{"compound": "Zn5Se3Te2(11-20) surface", "space_group": "R3m", "system": "4.1-Å-thick slab", "method": "HSE06", "calculated band gap E_g [eV]": 3.3}
{"compound": "MgZnPt6", "space_group": "Fm-3m", "method": "LDA", "average DOS within approximately ±0.4 eV of the Fermi level [states/eV per atom]": 0.744, "polycrystalline shear modulus in the Voigt-Reuss-Hill approximation [GPa]": 92.91, "polycrystalline Young's modulus (Hill) [GPa]": 247.6, "polycrystalline Poisson's ratio ν (Hill average)": 0.333, "polycrystalline longitudinal elastic wave velocity v_l [km s⁻¹]": 4.531, "v_t (polycrystal) [km s⁻¹]": 2.270}
{"compound": "Sn4Ge4SeSTe6", "space_group": "Pm", "method": "PET-OMat-S (machine-learned potential)", "Debye temperature Θ_D from the average sound velocity [K]": 177.4}
{"compound": "PbSn4In3Co4", "space_group": "Amm2", "method": "vdW-DF-cx", "remark": "doubtful: it includes the strain energy of another functional's geometry", "formation enthalpy [eV atom⁻¹]": 0.0}
{"compound": "HfSb2 (hafnium diantimonide)", "space_group": "P4/nmm", "system": "neutral antimony on the hafnium site, cell size N_atoms = 24", "method": "r²SCAN", "average outward movement of the atoms coordinating the defect site [Å]": 0.081, "maximum host-atom displacement [Å]": 0.277}
{"compound": "Ru2Co3Al5", "space_group": "P4/mmm", "system": "(110) surface, 8.2 Å film", "method": "HSE06", "average DOS within approximately ±0.2 eV of the Fermi level [states/eV per atom]": 0.355}
{"compound": "InCsBr2(001) surface", "space_group": "C2/c", "system": "16.7-Å-thick slab", "method": "PBEsol", "surface energy σ [J/m²]": 0.1}
{"compound": "Sr2SiO4 (strontium orthosilicate)", "space_group": "I4/mmm", "method": "AM05", "mean atomic volume [Å³/atom]": 12}
{"compound": "Ca2Al2O5", "space_group": "Ima2", "system": "Y substituting for Ca, 1 in 8", "method": "r2SCAN+D3(BJ)", "remark": "doubtful: the result may have an error that comes from the set-up or the analysis", "largest atomic spin magnetic moment [μB]": 0.064}
{"compound": "CrInS3", "system": "phosphorus-for-sulfur substitution (next to 1 Cr and 2 In) in a sheet, 1/12 substitution", "method": "r²SCAN", "average distance from the impurity site to the 3 nearest atoms [Å]": 2.454}
{"compound": "Cu3Pt", "space_group": "R-3m", "method": "r2SCAN+D3(BJ)-ATM", "average DOS within approximately ±0.2 eV of the Fermi level [states/eV per atom]": 0.336}
{"compound": "Ni5CoFe6", "space_group": "P4/mmm", "system": "platinum-for-cobalt substitution, 1/4 substitution", "method": "PBEsol", "substitution energy [eV]": -0.4}
{"compound": "AlB2N3", "space_group": "P63/mcm", "method": "HSE06", "calculated smallest direct gap [eV]": 4.354}
{"compound": "VCo2Si3", "space_group": "R3m", "method": "PBEsol", "formation enthalpy [eV atom⁻¹]": -0.5}
{"compound": "WMoO6", "space_group": "Pm", "method": "rev-vdW-DF2", "remark": "doubtful", "electron effective mass m* [m₀]": 0.74}
{"compound": "Ba2LaTaO6", "space_group": "R-3", "system": "Cs substituting for Ba, 12.5% Cs", "method": "PBEsol", "calculated maximum gap around the Fermi energy [eV]": 3.714, "calculated energy of the lowest unoccupied state relative to the highest occupied state [eV]": 0.000}
{"compound": "InPtTi6", "space_group": "Pm-3", "system": "neutral oxygen interstitial, cell size N_atoms = 32", "method": "HSE06", "average DOS within approximately ±0.4 eV of the Fermi level [states/eV per atom]": 0.624}
{"compound": "HfGe2Si3N8", "space_group": "C2/m", "system": "In substituting for Si (6-fold site), 1 in 6", "method": "PBEsol", "remark": "doubtful", "net μ_spin per cell [μB]": 0.129, "largest atomic spin magnetic moment [μB]": 0.024}
{"compound": "Al8Au(001) surface", "space_group": "I4/mmm", "system": "4.0-Å-thick slab", "method": "HSE03", "average DOS within approximately ±0.2 eV of the Fermi level [states/eV per atom]": 0.406}
{"compound": "PtHf6P2", "space_group": "P-62m", "method": "PBEsol", "average DOS within approximately ±0.2 eV of the Fermi level [states/eV per atom]": 0.627, "polycrystalline shear modulus in the Voigt-Reuss-Hill approximation [GPa]": 80.98, "polycrystalline Young's modulus (Hill) [GPa]": 207.7, "elastic stiffness constant C11 [GPa]": 259.2, "elastic stiffness constant C12 [GPa]": 108.6, "elastic stiffness constant C13 [GPa]": 118.7}
{"compound": "GaAlSb2", "space_group": "Pca21", "system": "(100) surface, 15.0 Å film", "method": "HSEsol", "calculated smallest direct gap [eV]": 0.759}
{"compound": "CoNbGe", "space_group": "Pnma", "method": "r²SCAN", "mean atomic volume [Å³/atom]": 14}
{"compound": "BaZrNb2O8", "space_group": "P-3m1", "method": "HSE06", "mean atomic volume [Å³/atom]": 18}
{"compound": "Zr2Si (dizirconium silicide)", "space_group": "I4/mcm", "system": "antimony-for-silicon substitution, 1/8 substitution", "method": "r²SCAN", "average DOS within approximately ±0.4 eV of the Fermi level [states/eV per atom]": 0.494}